First-principles data

Crystal, Symmetry, Theory, Remark, Hole effective mass (harmonic mean over directions) [mₑ]
KCdBiCl6, P312, AM05, doubtful, 5.411